Calculated properties

At the LDA level, tetragonal RhCu2Al4 intermetallic (I4/mmm, tetragonal) shows a density of states within about 0.2 eV of the Fermi level of 0.307 states/eV per atom.

According to r2SCAN+D3(BJ), monoclinic molybdenum diphosphide (MoP2) (C2/m, monoclinic) ((001)-plane biaxial strain: +1.5%) has a density of states within about 0.2 eV of the Fermi level of 0.247 states/eV per atom, an energy relative to the unstrained cell of 7.272 meV/atom and a mean in-plane stress, positive in tension of 5.131 GPa.

At the optB88-vdW level, rhombohedral TaSi3C4 (R3m, rhombohedral) shows a density of states within about 0.2 eV of the Fermi level of 0.332 states/eV per atom.

At the r2SCAN+SOC level, trigonal Ni2In3 intermetallic (P-3m1, trigonal) shows a density of states within about 0.2 eV of the Fermi level of 0.333 states/eV per atom.

At the r²SCAN level, cubic ordered Hf0.5Ti0.5Ru (Fm-3m, cubic) ((001)-plane biaxial strain: +1.2%) shows a density of states within about 0.2 eV of the Fermi level of 0.191 states/eV per atom, an energy relative to the unstrained cell of 6.585 meV/atom and a mean in-plane stress, positive in tension of 5.510 GPa.

According to HSE06, NbO-type tungsten mononitride ((001)-plane biaxial strain: +1%) has a density of states within about 0.2 eV of the Fermi level of 0.206 states/eV per atom, an energy relative to the unstrained cell of 6.726 meV/atom and a mean in-plane stress, positive in tension of 9.333 GPa.

At the PBEsol level, monoclinic TaAu intermetallic (P21/m, monoclinic) (constrained to the VAu lattice) (remark: doubtful) shows a density of states within about 0.2 eV of the Fermi level of 0.715 states/eV per atom.

According to SCAN+rVV10, cubic AuInSn intermetallic (F-43m, cubic) has a density of states within about 0.2 eV of the Fermi level of 0.275 states/eV per atom and a mean Fermi velocity of 11.61 10⁵ m/s.